First-principles data

CoPTe (space group Pca2_1) was studied in r2SCAN meta-GGA, where its rate of change of the band gap with pressure equals -1.3 meV/GPa, its computed derivative of the band gap with respect to ln V equals 0.16 eV, its computed dE_g^dir/d ln V equals 0.71 eV and its bulk modulus equals 123 GPa.

Within r2SCAN+U, Tl2Mn(H2P2O7)2·2H2O (space group P-1) is found to have a rate of change of the band gap with pressure of 16.7 meV/GPa, a computed derivative of the band gap with respect to ln V of -0.36 eV, a computed dE_g^dir/d ln V of -0.41 eV, a relative change in magnetic moment per unit volumetric strain, (dM/M)/(dV/V) of 0.00 and a bulk modulus of 21.7 GPa.

Within r2SCAN+rVV10, Cu2Ga2Te3Se (space group C2) is found to have a rate of change of the band gap with pressure of 72.1 meV/GPa, a computed derivative of the band gap with respect to ln V of -4.40 eV, a computed dE_g^dir/d ln V of -4.40 eV and a bulk modulus of 61.0 GPa.

C26H28N6 (space group P-1) was studied in r2SCAN+rVV10, where its rate of change of the band gap with pressure equals -84.1 meV/GPa, its computed derivative of the band gap with respect to ln V equals 0.97 eV, its computed dE_g^dir/d ln V equals 0.91 eV and its bulk modulus equals 11.5 GPa.

Within r2SCAN+rVV10, C26H42N4 (space group P-1) is found to have a rate of change of the band gap with pressure of -46.8 meV/GPa, a computed derivative of the band gap with respect to ln V of 0.54 eV, a computed dE_g^dir/d ln V of 0.22 eV and a bulk modulus of 11.6 GPa.

(NH4)2Fe(C2O4)Cl3·2H2O (space group P21/m) was studied in r2SCAN+U+rVV10, where its rate of change of the band gap with pressure equals 18.7 meV/GPa, its computed derivative of the band gap with respect to ln V equals -0.13 eV, its computed dE_g^dir/d ln V equals -0.06 eV, its relative change in magnetic moment per unit volumetric strain, (dM/M)/(dV/V) equals 0.00 and its bulk modulus equals 6.8 GPa.

Within r2SCAN meta-GGA, yttrium pentaphosphide (YP5) (space group P2_1/m) is found to have a rate of change of the band gap with pressure of -19.3 meV/GPa, a computed derivative of the band gap with respect to ln V of 1.30 eV, a computed dE_g^dir/d ln V of 0.80 eV and a bulk modulus of 67.5 GPa.

Zr2TeS3 (space group C2/m) was studied in r2SCAN+rVV10, where its rate of change of the band gap with pressure equals -75.6 meV/GPa, its computed derivative of the band gap with respect to ln V equals 1.59 eV, its computed dE_g^dir/d ln V equals 1.32 eV and its bulk modulus equals 21.0 GPa.

Within r2SCAN+U, SrCoAsO6 (space group P312) is found to have a rate of change of the band gap with pressure of -2.1 meV/GPa, a computed derivative of the band gap with respect to ln V of 0.23 eV, a computed dE_g^dir/d ln V of 0.32 eV, a relative change in magnetic moment per unit volumetric strain, (dM/M)/(dV/V) of 0.54 and a bulk modulus of 110 GPa.

Within r2SCAN meta-GGA, ZnScAlO4 (space group Imma) is found to have a rate of change of the band gap with pressure of 27.2 meV/GPa, a computed derivative of the band gap with respect to ln V of -4.92 eV, a computed dE_g^dir/d ln V of -4.92 eV and a bulk modulus of 181 GPa.

Ca2ScWO6 (space group C2/m) was studied in r2SCAN+U, where its rate of change of the band gap with pressure equals -7.2 meV/GPa, its computed derivative of the band gap with respect to ln V equals 1.19 eV, its computed dE_g^dir/d ln V equals 1.02 eV, its relative change in magnetic moment per unit volumetric strain, (dM/M)/(dV/V) equals 0.26 and its bulk modulus equals 167 GPa.

PtBe5 (space group F-43m) was studied in r2SCAN meta-GGA, where its rate of change of the band gap with pressure equals 12.3 meV/GPa, its computed derivative of the band gap with respect to ln V equals -2.14 eV, its computed dE_g^dir/d ln V equals -1.18 eV and its bulk modulus equals 174 GPa.

Within r2SCAN meta-GGA, Sr3OS2 (space group P-3m1) is found to have a rate of change of the band gap with pressure of -34.5 meV/GPa, a computed derivative of the band gap with respect to ln V of 2.09 eV, a computed dE_g^dir/d ln V of 1.94 eV and a bulk modulus of 60.5 GPa.

Co6OF11 (space group Amm2) was studied in r2SCAN+U, where its rate of change of the band gap with pressure equals -24.8 meV/GPa, its computed derivative of the band gap with respect to ln V equals 2.96 eV, its relative change in magnetic moment per unit volumetric strain, (dM/M)/(dV/V) equals 0.12 and its bulk modulus equals 119 GPa.

C28H24CoN18 (space group P-1) was studied in r2SCAN+rVV10, where its rate of change of the band gap with pressure equals -24.1 meV/GPa, its computed derivative of the band gap with respect to ln V equals 0.36 eV, its computed dE_g^dir/d ln V equals 0.37 eV and its bulk modulus equals 15.1 GPa.

Within r2SCAN+rVV10, LaSiTe3 (space group P2_1/c) is found to have a rate of change of the band gap with pressure of -33.8 meV/GPa, a computed derivative of the band gap with respect to ln V of 1.30 eV, a computed dE_g^dir/d ln V of 0.74 eV and a bulk modulus of 38.3 GPa.

Within r2SCAN+rVV10, BiSbS3 (space group Pnma) is found to have a rate of change of the band gap with pressure of -75.4 meV/GPa, a computed derivative of the band gap with respect to ln V of 2.08 eV, a computed dE_g^dir/d ln V of 3.03 eV and a bulk modulus of 27.6 GPa.

La2MgTiO6 (space group C2/m) was studied in r2SCAN meta-GGA, where its rate of change of the band gap with pressure equals 8.0 meV/GPa, its computed derivative of the band gap with respect to ln V equals -1.29 eV, its computed dE_g^dir/d ln V equals -1.57 eV and its bulk modulus equals 161 GPa.

Within r2SCAN+rVV10, Gd2Te3 (space group Pnma) is found to have a rate of change of the band gap with pressure of -56.0 meV/GPa, a computed derivative of the band gap with respect to ln V of 3.10 eV, a computed dE_g^dir/d ln V of 3.10 eV, a relative change in magnetic moment per unit volumetric strain, (dM/M)/(dV/V) of 0.01 and a bulk modulus of 55.5 GPa.

Hf2N2S (space group Immm) was studied in r2SCAN meta-GGA, where its rate of change of the band gap with pressure equals -1.3 meV/GPa, its computed derivative of the band gap with respect to ln V equals 0.18 eV, its computed dE_g^dir/d ln V equals 0.18 eV and its bulk modulus equals 141 GPa.

TlNbO4 (space group P2/c) was studied in r2SCAN meta-GGA, where its rate of change of the band gap with pressure equals 30.0 meV/GPa, its computed derivative of the band gap with respect to ln V equals -4.43 eV and its bulk modulus equals 148 GPa.

Within r2SCAN meta-GGA, RbC3O3N7 (space group Pca2_1) is found to have a rate of change of the band gap with pressure of -47.0 meV/GPa, a computed derivative of the band gap with respect to ln V of 0.75 eV, a computed dE_g^dir/d ln V of 0.74 eV and a bulk modulus of 16.0 GPa.

In2GeF6 (space group P-3m1) was studied in r2SCAN meta-GGA, where its rate of change of the band gap with pressure equals -142 meV/GPa, its computed derivative of the band gap with respect to ln V equals 3.81 eV, its computed dE_g^dir/d ln V equals 3.38 eV and its bulk modulus equals 26.9 GPa.

Within r2SCAN meta-GGA, Nd2Mn3Sb4S12 (space group P-1) (remark: 4f levels left out; 4f moments left out) is found to have a rate of change of the band gap with pressure of -109 meV/GPa, a computed derivative of the band gap with respect to ln V of 4.52 eV, a computed dE_g^dir/d ln V of 3.98 eV, a relative change in magnetic moment per unit volumetric strain, (dM/M)/(dV/V) of 0.10 and a bulk modulus of 41.3 GPa.